Simulation summary

When a regular Ge-Ge bond near the GeO₂/Ge(001) interface with an N atom added (Ge side of interface 1, d = 1.1 Å) is calculated with HSE06 hybrid DFT (remark: one site in one model; the defect moves or rebonds away from this site; includes a wider rearrangement of the stack; not checked against measurements), the binding energy (positive if bound) relative to a free N atom (Fermi level at the VBM of Ge) is 3.75 eV and the binding energy (positive if bound) relative to a free N atom (Fermi level at mid-gap of Ge) is 3.42 eV.

We ran RPBE//r2SCAN+rVV10 on the reaction Co* + 2 HCOOH(g) → Co(HCOO)2(g) + H2(g) at the added Co atom (originally bonded to 3 Co) on adatom on Co(0001) (1.31 nm² supercell) (remark: not checked against measurements; its electronic state is in doubt) and found that its overall reaction energy per atom removed is 0.79 eV.

We ran ωB97M-V/SMD//B3LYP-D4 with 12 explicit outer waters on [Ti(C₁₀H₁₄N₂O₈)(H₂O)₂]²⁺(aq) (dodecahedral, singlet, ligand bound by 2 amine N and 4 carboxyl O, protonated at carboxyl O ×2; ligand, in any protonation state: ethylenediaminetetraacetate) (remark: a species often fell apart among outer waters) and found that its total intrinsic atomic orbital charge on the outer waters is 0.62 e.

We ran r2SCAN molecular dynamics on the Te PKA in Sb₂Te₃ (Bi2Te3-type, 3 Sb nearest neighbours, 140 atoms, 0 K, lattice fixed at r2SCAN+rVV10, PKA launched about 3° off [0001̄], 121° away from a bonded neighbour, passing 2.2 Å from the Sb atom lying 4.8 Å ahead, one run with an 10.9 eV PKA) and found that its potential energy over the perfect crystal's (at 7.97 fs) is 0.22 eV, its potential energy over the perfect crystal's (at 10.77 fs) is 0.37 eV, its potential energy over the perfect crystal's (at 16.43 fs) is 0.76 eV, its potential energy over the perfect crystal's (at 25.15 fs) is 1.44 eV, its potential energy over the perfect crystal's (at 37.32 fs) is 2.54 eV and its potential energy over the perfect crystal's (at 54.02 fs) is 4.46 eV.

We ran HISS on an O vacancy with added NH near the interface of orthorhombic Hf0.5Zr0.5O2(100) on amorphous Al2O3 (0.0 Å into the amorphous Al2O3 from interface 1) (remark: one site in one model; a metastable level in HSE06; the passivant doesn't stay bonded at the defect; the same calculation in HSE06 missed its lab check) and found that its transition level above valence band of orthorhombic Hf0.5Zr0.5O2 (+2/+1) is 2.54 eV and its transition level above valence band of orthorhombic Hf0.5Zr0.5O2 (+1/0) is 2.53 eV.

We ran r2SCAN meta-GGA on a pair made of carbon on the silicon site and carbon on the silicon site in 4H-SiC (4H polytype, charge +1, C1 symmetry, local vibrational mode: the highest of 5) (remark: may lie within the host's longitudinal optical band) and found that its isotope shift of the harmonic wavenumber (¹³C in place of ¹²C at both of the defect's C) is -20.3 cm-1.

We ran PBE0-D3(BJ)//ωB97X-D3(BJ) on the gas-phase dissociative ionization e⁻ + As(OH)(OiPr)2 → As(OiPr)2 + OH⁺ + 2 e⁻ (remark: not checked against measurements) and found that its thermochemical threshold energy at 0 K is 16.72 eV.

We ran r2SCAN with HSE06 band edges on a potassium-for-titanium substitution in cubic TiSrO₃ (Pm3̄m) (each chemical potential set to the energy per atom of the pure element) (remark: not converged with the cell's size; not checked against measurements) and found that its formation energy with Fermi level in mid gap is 11.16 eV and its most stable charge with Fermi level in mid gap is -3 e.

We ran optB88-vdW//rev-vdW-DF2 on atomically adsorbed hydrogen on CH₃-covered Mo₃Si(110) (Si-terminated, initial CH₃ coverage 7.4/nm²) (supercell area of 1.35 nm²) (remark: the same calculation in rev-vdW-DF2 missed its lab check on clean surfaces; the layer rearranges into a lower form than its reference) and found that its formation energy (against H2(g)) is -0.19 eV and its change in adsorption energy from the clean surface (positive if weaker) is -0.17 eV.

We ran TASK on interstitial H near the interface of amorphous HfO2 on monolayer WS2 (0.4 Å into the monolayer WS2 from interface 1, bonded to 1 O at charge +1, bonded to 1 Hf at charge -1) (remark: one site in one model; one charge is only metastable; the same calculation in HSE06 missed its lab check) and found that its transition level above valence band of monolayer WS2 (+1/0) is 3.84 eV.

When the band of the Si-O stretch of OH bonded to Si (mixed with the bend of OH bonded to Si; motion of the slab's own bonds; the higher in wavenumber of 2 such; 2 modes per cell) at the reacting site before the step O-H* + SiMe3(NMe2) → O-SiMe3* + HNMe2 on Si₀.₅Ge₀.₅(100) surface with OH on the dimer Si and H on the dimer Ge, in a zigzag pattern along each row (1.2 nm² surface cell) is calculated with GGA-PBEsol (remark: one random arrangement of the alloy), the harmonic wavenumber (intensity-weighted mean) is 856 cm-1.

When the reaction HF(g) → HF(surface, split or whole) on anatase TiO₂ (001), hydroxylated with 4.7 terminal OH per nm², at a HF coverage of 6.2 per nm² (1.28 nm² supercell) is calculated with RPBE//r2SCAN+rVV10 (remark: not checked against measurements; a rebuilt layer, which a real surface needn't reach), the mean reaction energy (from 4.7 per nm² up to this coverage) is -0.41 eV.